DFT results

Task: estimate the r²SCAN result for cobalt replacing indium (Co_In) (site 1 of 2) in rhombohedral In3Te4 (R-3m, rhombohedral) (1 out of 12) (remark: doubtful: it includes the strain energy of another functional's geometry).
Answer: substitution energy 1.57 eV

Q: What does r2SCAN+SOC give for scandium replacing zirconium (Sc_Zr) in B1 ZrC (1 out of 16)?
A: The substitution energy is 0.97 eV.

Q: What does r2SCAN-L give for gallium replacing palladium (Ga_Pd) in orthorhombic TaPd2 (Immm, orthorhombic) (1 out of 18) (remark: doubtful: it includes the strain energy of another functional's geometry)?
A: The substitution energy is 0.16 eV.

Q: What does SOGGA give for silicon replacing phosphorus (Si_P) (site 3 of 4) in rhombohedral In5Ga3P4As4 (R3m, rhombohedral) (1 out of 12) (remark: doubtful: it includes the strain energy of another functional's geometry)?
A: The substitution energy is 1.58 eV.

Q: What does rev-vdW-DF2 give for Pd substituting for Cd in rock-salt CdS (Fm-3m) (1 in 27) (remark: doubtful: it includes the strain energy of another functional's geometry)?
A: The substitution energy is 0.93 eV.

Task: estimate the HSE result for titanium replacing gallium (Ti_Ga) (site 2 of 2) in triclinic Ag2CdZn3Ga2S8 (P1, triclinic) (1 out of 4).
Answer: substitution energy -1.16 eV

Task: estimate the LDA result for tungsten replacing scandium (W_Sc) in CsCl-type ScCo (1 out of 16) (remark: doubtful: it includes the strain energy of another functional's geometry).
Answer: substitution energy 1.04 eV

Task: estimate the r²SCAN result for beryllium replacing platinum (Be_Pt) in L12 TiPt3 (Pm-3m, cubic) (1 out of 24).
Answer: substitution energy 1.05 eV

Task: estimate the LDA result for bismuth replacing phosphorus (Bi_P) in orthorhombic BeGePAs (I212121, orthorhombic) (1 out of 16) (remark: doubtful: it includes the strain energy of another functional's geometry).
Answer: substitution energy 1.49 eV

Task: estimate the HSE06+D3(BJ) result for N substituting for O in Sr2CoO2Br2 (I4/mmm) (1 in 10).
Answer: substitution energy 5.01 eV

Q: What does vdW-DF2 give for chlorine replacing sulfur (Cl_S) (site 5 of 5) in monoclinic Sn4S5SeTe2 (Pm, monoclinic) (1 out of 10) (remark: doubtful: it includes the strain energy of another functional's geometry)?
A: The substitution energy is -1.01 eV.

Q: What does r²SCAN give for ruthenium replacing indium (Ru_In) (site 2 of 6) in rhombohedral In6Al2P7Sb (R3m, rhombohedral) (1 out of 18)?
A: The substitution energy is 1.68 eV.

Q: What does HSE give for Si substituting for Ga (site 1 of 2) in Sr3GaSb3 (P21/c) (1 in 8) (remark: doubtful: it includes the strain energy of another functional's geometry)?
A: The substitution energy is 1.52 eV.

Q: What does HSE give for germanium replacing arsenic (Ge_As) (next to 2 Bi and 4 Sb) in monoclinic BiSbAs2 (Pm, monoclinic) (1 out of 16) (remark: doubtful: it includes the strain energy of another functional's geometry)?
A: The substitution energy is 0.42 eV.

Task: estimate the r²SCAN result for tantalum replacing hafnium (Ta_Hf) (next to 2 C and 1 N) in orthorhombic Hf4CN (Cmmm, orthorhombic) (1 out of 16).
Answer: substitution energy 0.29 eV

Q: What does GGA-PBEsol give for tantalum replacing tungsten (Ta_W) (next to 2 Mo, 1 Nb and 5 W) in monoclinic NbW4Mo (C2/m, monoclinic) (1 out of 24)?
A: The substitution energy is -0.24 eV.

Task: estimate the MACE-MPA-0 (machine-learned potential) result for bismuth replacing hafnium (Bi_Hf) in orthorhombic HfTe5 (Cmcm, orthorhombic) (1 out of 6) (remark: doubtful: it includes the strain energy of another functional's geometry).
Answer: substitution energy 2.93 eV

Q: What does GGA-PBEsol give for niobium replacing zinc (Nb_Zn) in orthorhombic ZnGeN2 (1 out of 8)?
A: The substitution energy is 2.70 eV.

Task: estimate the PET-MAD-S 1.6 (machine-learned potential) result for cadmium replacing aluminum (Cd_Al) in cubic Ba2AlSbO6 (Fm-3m, cubic) (1 out of 4).
Answer: substitution energy 6.01 eV

Q: What does GGA-PBEsol give for Sn substituting for Al in Hf2WAl3 (R-3m) (1 in 12)?
A: The substitution energy is 0.68 eV.

Task: estimate the HSE result for sulfur replacing selenium (S_Se) in tetragonal FrLiHgSe2 (I-4m2, tetragonal) (1 out of 10) (remark: doubtful: it includes the strain energy of another functional's geometry).
Answer: substitution energy 0.15 eV

Task: estimate the HSE result for Hf substituting for V in V4Co5Sb5 (I-4) (1 in 8).
Answer: substitution energy -0.11 eV

Q: What does GGA-PBEsol give for tantalum replacing hafnium (Ta_Hf) (6-fold site) in tetragonal Hf5Si4 (P41212, tetragonal) (1 out of 20)?
A: The substitution energy is 0.08 eV.

Task: estimate the r2SCAN+D3(BJ) result for gold replacing cadmium (Au_Cd) (site 2 of 2) in rhombohedral AcCd2BiO6 (R3, rhombohedral) (1 out of 6).
Answer: substitution energy 3.44 eV

Q: What does PET-OMat-S (machine-learned potential) give for bromine replacing chlorine (Br_Cl) in tetragonal Cs2NaFeCl6 (I4/mmm, tetragonal) (1 out of 18)?
A: The substitution energy is 0.53 eV.

Q: What does SOGGA11 give for palladium replacing cobalt (Pd_Co) in monoclinic CoAlSi (P21/m, monoclinic) (1 out of 12) (remark: doubtful: it includes the strain energy of another functional's geometry)?
A: The substitution energy is 0.23 eV.

Task: estimate the r²SCAN result for phosphorus replacing selenium (P_Se) (site 3 of 3) in monoclinic Sc6BSe5 (C2/m, monoclinic) (1 out of 15).
Answer: substitution energy 0.36 eV

Task: estimate the MACE-MPA-0 (machine-learned potential) result for Re substituting for Sn in Sr2SnO4 (Cmce) (1 in 4).
Answer: substitution energy 1.27 eV

Q: What does GGA-PBEsol give for aluminum replacing silicon (Al_Si) in cubic TiSiO4 (F-43m, cubic) (1 out of 4)?
A: The substitution energy is 2.55 eV.

Task: estimate the rVV10 result for selenium replacing sulfur (Se_S) (site 4 of 7) in trigonal Hf3ZrS7Te (P3m1, trigonal) (1 out of 28).
Answer: substitution energy 0.63 eV

Task: estimate the GGA-PBEsol result for silicon replacing aluminum (Si_Al) in rhombohedral CaScAu4Al2 (R-3m, rhombohedral) (1 out of 8) (remark: doubtful).
Answer: substitution energy 0.77 eV

Task: estimate the HSE result for silicon replacing germanium (Si_Ge) (5-fold site) in monoclinic La3Pd4Ge4 (C2/m, monoclinic) (1 out of 12).
Answer: substitution energy -0.17 eV